Computed values

## ScCdSn (space group Cmcm)
r2SCAN results
volume per atom: 22.4 Å^3/atom

## YPdAs (space group P6_3mc)
TM results
volume per atom: 19.4 Å^3/atom